First-principles data

Compound & Symmetry & Case & Functional & Remark & Ionisation energy [eV] & measured \\
\hline
gallium antimonide GaSb & Pa$\bar{3}$, No. 205 & (001) slab, 7.5 Å thick film & DFT-LDA & - & 4.47 & GaSb (F-43m): ionisation energy 4.8 eV (photoemission threshold) \\
YBiSSe$_2$ & R3m, No. 160 & isolated sheet, 3 monolayers & optB86b-vdW & doubtful: the smearing may have much effect on the result & 4.37 & - \\